DFT results

Compound	Symmetry	Functional	Remark	Energy of mixing from CsCaHF2 and CsCaHCl2 in the P4/mmm structure [meV/atom]
CsCaHClF	Pmmm	DFT-PBEsol	doubtful: the cell and its end members may not have kept one structure	45.33